| crystal | case | method | remark | thermochemical threshold at 0 K [eV] |
|---|---|---|---|---|
| gas-phase dissociative ionization e⁻ + NiF(acac) → Ni(acac)⁺ + F + 2 e⁻ | acac: acetylacetonato | B2GP-PLYP-D3(BJ)//ωB97X-D3(BJ) | not checked against measurements | 11.89 |
| dissociative electron capture by gaseous SiClI<sub>3</sub> to give SiI<sub>3</sub> + Cl⁻ | - | ωB97M-V//ωB97X-D3(BJ) | not checked against measurements | 0.77 |
| gas-phase EI fragmentation BiOCl + e⁻ → [BiCl]⁺ + O + 2e⁻ | - | B2GP-PLYP-D3(BJ)//ωB97X-D3(BJ) | not checked against measurements | 11.69 |
| electron-induced loss of a singly charged hydrogen cation from gas-phase GeH<sub>2</sub>(CF<sub>3</sub>) leaving neutral GeH(CF<sub>3</sub>) and 2 free electrons | - | PBE0-D3(BJ)//ωB97X-D3(BJ) | not checked against measurements | 15.96 |
| polar dissociation of an isolated C<sub>6</sub>HF<sub>5</sub> molecule to C<sub>6</sub>F<sub>5</sub>⁺ and H⁻ by electron impact | parent molecule: pentafluorobenzene | PBE0-D3(BJ)//ωB97X-D3(BJ) | not checked against measurements; a ground state's spin is unsure | 13.85 |
| electron-impact ion-pair formation from gas-phase Ru(O<sub>2</sub>CH)<sub>2</sub> yielding Ru(O<sub>2</sub>CH)⁺ and O<sub>2</sub>CH⁻ | - | ωB97M-V//ωB97X-D3(BJ) | not checked against measurements | 8.80 |
| electron-impact cracking of Nb(SiH<sub>3</sub>)F<sub>4</sub> gas to NbF<sub>4</sub>⁺ + SiH<sub>3</sub> + 2e⁻ | - | ωB97M-V//ωB97X-D3(BJ) | not checked against measurements | 10.01 |
| gas-phase ion-pair formation e⁻ + GeH3(SiMe3) → GeH3⁻ + SiMe3⁺ + e⁻ | - | CCSD(T)//ωB97X-D3(BJ) | not checked against measurements | 7.91 |
| the gas-phase dissociative ionization e⁻ + SiClI → SiCl⁺ + I + 2 e⁻ | - | PBE0-D3(BJ)//ωB97X-D3(BJ) | not checked against measurements | 10.42 |
| dissociative attachment process e + HfOF → F + HfO⁻ in the gas phase | - | r2SCAN-D4//ωB97X-D3(BJ) | not checked against measurements | 5.34 |
| dissociative attachment process e + CrOCl → O + CrCl⁻ in the gas phase | - | r2SCAN-D4//ωB97X-D3(BJ) | not checked against measurements; a ground state's spin is unsure | 4.05 |
| the gas-phase dissociative ionization e⁻ + TeS → Te⁺ + S + 2 e⁻ | - | ωB97M-V//ωB97X-D3(BJ) | not checked against measurements | 12.16 |
| the gas-phase dissociative ionization e⁻ + Mo(O)EtCl → Mo(O)Et⁺ (rearranged) + Cl + 2 e⁻ | - | ωB97M-V//ωB97X-D3(BJ) | not checked against measurements; a ground state's spin is unsure | 11.73 |
| dissociative electron capture by gaseous WF<sub>3</sub>Cl to give WF<sub>3</sub> + Cl⁻ | - | ωB97M-V//ωB97X-D3(BJ) | not checked against measurements; a ground state's spin is unsure | 0.31 |
| dissociative electron capture by gaseous ZnCl(OCH<sub>2</sub>CF<sub>3</sub>) to give Zn(OCH<sub>2</sub>CF<sub>3</sub>) + Cl⁻ | - | B2GP-PLYP-D3(BJ)//ωB97X-D3(BJ) | not checked against measurements | 0.87 |
| gas-phase EI fragmentation RuOCl + e⁻ → [RuO]⁺ + Cl + 2e⁻ | - | r2SCAN-D4//ωB97X-D3(BJ) | not checked against measurements; a ground state's spin is unsure | 12.86 |
| electron-induced loss of a singly charged iodine cation from gas-phase SiHClI leaving neutral SiHCl and 2 free electrons | - | PBE0-D3(BJ)//ωB97X-D3(BJ) | not checked against measurements | 12.51 |
| the gas-phase dissociative electron attachment e⁻ + SiH(NSi2H6) → SiH⁻ + NSi2H6 | - | PBE0-D3(BJ)//ωB97X-D3(BJ) | not checked against measurements | 3.15 |
| gas-phase dissociative electron attachment e⁻ + SiMe2(NMe2)2 → SiMe2(NMe2) + NMe2⁻ | - | B2GP-PLYP-D3(BJ)//ωB97X-D3(BJ) | not checked against measurements | 3.62 |
| electron-attachment-induced cleavage of vapor-phase AlCl2Br into neutral AlCl2 and the atomic bromine anion | - | PBE0-D3(BJ)//ωB97X-D3(BJ) | not checked against measurements | 0.88 |
| electron-induced dipolar dissociation (DD) of an isolated SH molecule into S⁺ and H⁻ | - | B2GP-PLYP-D3(BJ)//ωB97X-D3(BJ) | not checked against measurements | 13.28 |
| electron-induced loss of a singly charged oxygen cation from gas-phase MnO<sub>2</sub>F leaving neutral MnOF and 2 free electrons | - | r2SCAN-D4//ωB97X-D3(BJ) | not checked against measurements; a ground state's spin is unsure | 18.41 |
| the gas-phase dissociative ionization e⁻ + ZrCl4(NCMe) → ZrCl4 + MeCN⁺ + 2 e⁻ | NCMe: acetonitrile | B2GP-PLYP-D3(BJ)//ωB97X-D3(BJ) | not checked against measurements | 12.84 |
| dissociative electron capture by gaseous As(O)H to give AsO + H⁻ | - | B2GP-PLYP-D3(BJ)//ωB97X-D3(BJ) | not checked against measurements | 1.87 |
| dissociative electron capture by SiCl<sub>3</sub>(SH) in the gas phase giving SiCl<sub>3</sub> + SH⁻ | - | PBE0-D3(BJ)//ωB97X-D3(BJ) | not checked against measurements | 1.52 |
| dissociative electron capture by gaseous TaOCl<sub>2</sub> to give TaCl<sub>2</sub> + O⁻ | - | PBE0-D3(BJ)//ωB97X-D3(BJ) | not checked against measurements; a ground state's spin is unsure | 6.53 |
| gas-phase dissociative ionization e⁻ + In(NMe3) → In + NMe3⁺ + 2 e⁻ | - | PBE0-D3(BJ)//ωB97X-D3(BJ) | not checked against measurements | 7.98 |
| gas-phase dissociative ionization e⁻ + InMe2(NMe3) → InMe(NMe3) + CH3⁺ + 2 e⁻ | - | r2SCAN-D4//ωB97X-D3(BJ) | not checked against measurements | 11.39 |
| the gas-phase ion-pair formation e⁻ + Sc(OH)3 → Sc(OH)2⁺ + OH⁻ + e⁻ | - | ωB97M-V//ωB97X-D3(BJ) | not checked against measurements | 9.68 |
| polar dissociation of an isolated SiH<sub>3</sub>(NCO) molecule to SiH<sub>2</sub>(NCO)⁺ and H⁻ by electron impact | - | PBE0-D3(BJ)//ωB97X-D3(BJ) | not checked against measurements | 10.79 |
| gas-phase dissociative ionization e⁻ + WO2Et2 → W(O)Et2 + O⁺ + 2 e⁻ | - | ωB97M-V//ωB97X-D3(BJ) | not checked against measurements; a ground state's spin is unsure | 21.33 |
| gas-phase dissociative electron attachment e⁻ + MoCp(OH)2 → Mo(OH)2⁻ + Cp | - | B2GP-PLYP-D3(BJ)//ωB97X-D3(BJ) | not checked against measurements; a ground state's spin is unsure; spin-contaminated | 2.93 |